First-principles data

## tetragonal W<sub>2</sub>GdTlO<sub>8</sub> (I-4, No. 82)
r2SCAN meta-GGA results
formation energy per atom: -2.48 eV per atom

## rhombohedral Sc<sub>7</sub>CuO<sub>12</sub> (R3, No. 146)
r2SCAN meta-GGA results
formation energy per atom: -3.38 eV per atom

## Hg9Se (P-1)
r2SCAN+rVV10 results
formation energy per atom: -0.01 eV per atom

## cubic bismuth tetroxide (F-43m, No. 216)
r2SCAN meta-GGA results
formation energy per atom: -0.99 eV per atom

## trigonal Al<sub>3</sub>Li<sub>2</sub>NaSb<sub>2</sub>Te<sub>2</sub>Br<sub>2</sub> (P3m1, No. 156)
r2SCAN+rVV10 results
formation energy per atom: -0.83 eV per atom

## monoclinic VLi<sub>2</sub>F<sub>6</sub> (P2/m, No. 10)
r2SCAN+rVV10 results
formation energy per atom: -3.20 eV per atom

## A15 AuTa<sub>3</sub>
r2SCAN meta-GGA results
formation energy per atom: -0.06 eV per atom

## trigonal Ni<sub>7</sub>Th (P-3m1, No. 164)
r2SCAN meta-GGA results
formation energy per atom: -0.25 eV per atom

## orthorhombic Ir<sub>2</sub>Ni (Immm, No. 71)
r2SCAN meta-GGA results
formation energy per atom: -0.01 eV per atom

## monoclinic Ti<sub>6</sub>N<sub>5</sub> (C2/m, No. 12)
r2SCAN meta-GGA results
formation energy per atom: -1.85 eV per atom

## Sr6TiSi5O18 (C2)
r2SCAN+rVV10 results
formation energy per atom: -3.31 eV per atom

## antifluorite Rh<sub>2</sub>As
r2SCAN+rVV10 results
formation energy per atom: -0.52 eV per atom

## monoclinic BeCaBa<sub>2</sub>O<sub>4</sub> (P2<sub>1</sub>/c, No. 14)
r2SCAN+rVV10 results
formation energy per atom: -2.95 eV per atom

## Rb2Ba5F12 (R-3m)
r2SCAN+rVV10 results
formation energy per atom: -3.91 eV per atom

## RbAlTe2 (I4/mcm)
r2SCAN meta-GGA results
formation energy per atom: -0.97 eV per atom

## monoclinic Ru<sub>8</sub>ThNd<sub>7</sub>O<sub>24</sub> (Pm, No. 6)
r2SCAN meta-GGA results
formation energy per atom: -2.39 eV per atom